Sr4As2HBr (R-3m) was studied in TPSS, where its electron band mass equals 0.70 m_0.